Simulation summary

Ga3AlP4 [P-43m], B_i, chemically ordered alloy by DD-RSH-CAM (remark: a lower state may be missing; a charge may not be stable; this method missed its lab check) → (+/0) CTL above the VBM 1.65 eV, (+/0) CTL below the CBM 0.73 eV, (0/-) CTL above the VBM 1.66 eV, (0/-) CTL below the CBM 0.72 eV
6-atom W cluster on clean TiSi2(001) in the C54 structure, energetically preferred flat adsorption geometry by r2SCAN+rVV10 (remark: the thin slab distorts; the surface is metastable, as it has a lower form) → minimum intra-cluster W-W bond length 2.49 Å, nearest-neighbor distance to a surface Si atom 2.42 Å, total Bader charge of the cluster -1.02 e, net Hirshfeld spin moment of the cluster 0.0 Bohr magnetons, E_adh (vs. isolated cluster at its as-adsorbed geometry, positive if bound) 20.58 eV